First-principles data

Within r²SCAN+SOC, the (10-10) surface of YPtSn [P-62m] (19.3 Å film) is found to have a work function of 3.31 eV.

Within HSE06, the (112̄0) surface of chromium aluminum carbide (Cr₂AlC) [R3̄m, #166] (7.0 Å slab) (remark: doubtful) is found to have a work function of 4.01 eV.

The (100) surface of MoNi2Si2 [P4/mbm] (6.7 Å film) was studied in LDA, where its work function equals 5.36 eV.

a Ba₂Mg₂Ga(001) slab [C2/c, #15] (11.2 Å slab) was studied in HISS, where its work function equals 2.71 eV.

a Sc₂ZrN₃(001) slab [Immm, #71] (14.3 Å slab) was studied in r²SCAN+D3(BJ), where its work function equals 2.24 eV.

Within r²SCAN+SOC, a Ru₃PtAl₄(112̄0) slab [R3̄m, #166] (10.5 Å slab) is found to have a work function of 4.77 eV.

a ZrMo₄(100) slab [I4/m, #87] (14.3 Å slab) was studied in r²SCAN+rVV10, where its work function equals 4.37 eV.

a CrMo₂CN₂(112̄0) slab [P6̄m2, #187] (8.5 Å slab) was studied in HSE06, where its work function equals 4.38 eV.

Within r2SCAN, a TlCuF₃(100) slab [I4/mcm, #140] (11.9 Å slab) is found to have a work function of 6.28 eV.

Within r2SCAN, the (110) surface of La4As2TeS [Imma] (6.1 Å film) is found to have a work function of 2.78 eV.

Within LDA, a Co₂AlSi₂(101̄0) slab [P3̄m1, #164] (10.1 Å slab) is found to have a work function of 4.88 eV.

a Pt₄Ni₃Sn(100) slab [I4/mmm, #139] (7.8 Å slab) was studied in r2SCAN (remark: doubtful: the cell isn't fully relaxed), where its work function equals 4.93 eV.

an Au₆Zn₈Ga(0001) slab [R3̄, #148] (10.7 Å slab) was studied in GAM, where its work function equals 4.06 eV.

Within HSE06, the (110) surface of Ag4Al [I4/m] (4.5 Å film) is found to have a work function of 3.82 eV.

Within r²SCAN+D3(BJ)-ATM, a Ta₂W₉Mo(101̄0) slab [P3̄m1, #164] (11.6 Å slab) is found to have a work function of 4.17 eV.

a Ta₅Mn₄Fe(110) slab [P4/mmm, #123] (8.6 Å slab) was studied in r2SCAN (remark: doubtful), where its work function equals 4.78 eV.

Within LDA, a (010)-oriented slab of TaPd₆Cu₅ (~12 Å thick ({110} of the parent tetragonal lattice), outermost Cu replaced by Ag) is found to have a work function of 4.84 eV.

a PdNiTe(010) slab [Pnma, #62] (9.4 Å slab) was studied in TM, where its work function equals 4.65 eV.

a Sc₄AsTe₄(010) slab [C2/m, #12] (6.0 Å slab) was studied in PBEsol, where its work function equals 4.17 eV.

Within HISS, the (110) surface of Ca4LaSe5 [I4/mmm] (8.9 Å film) is found to have a work function of 2.17 eV.

Within HSE03+SOC, a TaNbMoP₃(010) slab [Cm, #8] (4.9 Å slab) is found to have a work function of 4.37 eV.

an AgZn₄(001) slab [C2/m, #12] (5.5 Å slab) was studied in r2SCAN, where its work function equals 4.15 eV.

an YSc₂Pd₄In(101̄0) slab [R3̄m, #166] (6.7 Å slab) was studied in HSE06, where its work function equals 3.36 eV.

Within HSE06, a SrRh₂Zn₂(100) slab [I4/mmm, #139] (6.4 Å slab) is found to have a work function of 3.88 eV.